DFT results

compound & space group & case & functional & remark & result \\
\hline
C13H12FNO4 & P-1 & - & r²SCAN+rVV10 & - & E$_{hull}$ 234 meV atom⁻¹; atomisation energy per atom 5.05 eV atom⁻¹; density 1.54 g cm⁻³ \\
Li$_2$PbNpO$_6$ & No. 146 & - & r²SCAN shifted to the HSE06 gap & - & ordinary index n$_o$ at 589 nm (E ⊥ c) 2.24; refractive index for 589 nm light polarised parallel to the c-axis 2.25 \\
C$_{10}$H$_8$Cl$_2$N$_2$S$_2$Sn & No. 15 & - & r²SCAN+rVV10 & - & B/G ratio 2.09; longitudinal wave velocity 2.96 km s⁻¹; v$_t$ 1.60 km s⁻¹; average elastic wave velocity v$_m$ 1.78 km s⁻¹; Debye temperature 226 K; lower limit of lattice thermal conductivity 0.62 W m-1 K-1 \\
HoNiAl$_4$ & No. 63 & - & r2SCAN & - & E$_f$ -0.59 eV atom⁻¹ \\
AuNb2Se4 & P3m1 & - & r²SCAN+rVV10 & - & imaginary part of the interband dielectric function at 3 eV 11; imaginary part of the interband dielectric function at 5 eV 13 \\
Na2MgP2O7 & R32 & - & r2SCAN & - & E$_{hull}$ 85 meV atom⁻¹; atomisation energy per atom 5.06 eV atom⁻¹; density 2.53 g cm⁻³ \\
K3RuCl6 & P21/c & - & r²SCAN+rVV10 & - & principal component of the electric field gradient at the ruthenium site 18.0 ×10²¹ V/m²; (V$_{xx}$ − V$_{yy}$)/V$_{zz}$ at the Ru site 0.24; modulus of the ruthenium nuclear quadrupole coupling e²Qq/h 201 MHz; maximum ruthenium nuclear quadrupole resonance (NQR) frequency 59.5 MHz \\
SrNiUSe$_3$ & No. 63 & - & HSE06 & - & theoretical lowest direct bandgap 1.02 eV \\
schreibersite (Fe$_2$NiP) & - & - & r2SCAN & - & mean Bader basin volume V$_{Bader}$ of Fe 10.3 Å3; mean Bader basin volume V$_{Bader}$ of Ni 10.7 Å3; mean Bader basin volume V$_{Bader}$ of P 13.3 Å3 \\
NbCoIr$_2$ & No. 63 & - & r2SCAN & - & single-crystal elastic constant C11 498 GPa; single-crystal elastic constant C12 175 GPa; single-crystal elastic constant C13 138 GPa; single-crystal elastic constant C22 474 GPa; single-crystal elastic constant C23 182 GPa; single-crystal elastic constant C33 525 GPa \\
FrOH·H$_2$O & No. 36 & - & r2SCAN & - & m$_e$* 0.36 m_0 \\
Ti6AuGa5 & Immm & - & r2SCAN & - & net magnetic moment μ 0.00 Bohr magnetons per atom \\
LaPt$_4$P$_6$ & No. 15 & - & r2SCAN & - & mean Bader basin volume V$_{Bader}$ of La 19.7 Å3; mean Bader basin volume V$_{Bader}$ of Pt 19.8 Å3; mean Bader basin volume V$_{Bader}$ of P 15.5 Å3 \\
Na$_2$PbF$_6$ & No. 136 & - & r2SCAN & - & V/N 14.9 Å³/atom \\
YScGa & No. 189 & - & r2SCAN & - & principal component of the electric field gradient at the yttrium site 2.73 ×10²¹ V/m²; (V$_{xx}$ − V$_{yy}$)/V$_{zz}$ at the Y site 0.63; principal component of the electric field gradient at the scandium site -1.64 ×10²¹ V/m²; (V$_{xx}$ − V$_{yy}$)/V$_{zz}$ at the Sc site 0.96; modulus of the scandium nuclear quadrupole coupling e²Qq/h 8.71 MHz; maximum scandium nuclear quadrupole resonance (NQR) frequency 1.68 MHz \\
NaCa2BiCl8 & P2/m & - & r²SCAN shifted to the HSE06 gap+SOC & - & static refractive index n(0) 1.84; high-frequency dielectric constant 3.40; refractive index n (λ = 589 nm) 1.91; birefringence in the long-wavelength limit 0.039; 589 nm birefringence 0.043; constringence 17 \\
Mn2Ru3Al & Cmmm & - & r2SCAN & metallic, and in good metals electrons carry most of the heat & B/G ratio 1.79; longitudinal wave velocity 6.36 km s⁻¹; v$_t$ 3.60 km s⁻¹; average elastic wave velocity v$_m$ 4.00 km s⁻¹; Debye temperature 502 K; lower limit of lattice thermal conductivity 1.3 W m-1 K-1 \\
Zr$_2$Zn$_{16}$Al & No. 160 & - & r2SCAN & - & imaginary part of the interband dielectric function at 3 eV 32; imaginary part of the interband dielectric function at 5 eV 6.6 \\
Rb2LiTaTe4 & Fddd & - & r²SCAN+rVV10 & - & theoretical lowest direct bandgap including spin-orbit interaction 1.43 eV \\
Ba$_8$Ga$_2$Ge & No. 12 & - & r2SCAN & - & E$_f$ -0.32 eV atom⁻¹ \\
Ag$_2$GeF$_7$ & No. 15 & - & r²SCAN shifted to the HSE06 gap & - & static refractive index n(0) 1.85; high-frequency dielectric constant 3.42; refractive index n (λ = 589 nm) 1.61; birefringence in the long-wavelength limit 0.857; 589 nm birefringence 0.448; photon energy at which the direct absorption coefficient reaches 1 μm⁻¹ 1.45 eV \\
Y$_4$Cu$_2$AuZn & No. 166 & - & r2SCAN & - & theoretical E$_g$ (with SOC) 0.00 eV \\
Cs$_2$U$_3$RuO$_{12}$ & No. 166 & - & r2SCAN & - & Ru-projected spin moment magnitude from a calculation with spin-orbit coupling 1.05 μB \\
HfRuGa$_5$ & No. 123 & 99Ru Mössbauer parameters & r2SCAN & - & Ru isomer shift relative to Ru metal -0.41 mm/s; Ru quadrupole interaction eQV_zz 0.11 mm/s; principal component of the electric field gradient at the ruthenium site 1.45 ×10²¹ V/m²; (V$_{xx}$ − V$_{yy}$)/V$_{zz}$ at the Ru site 0.00 \\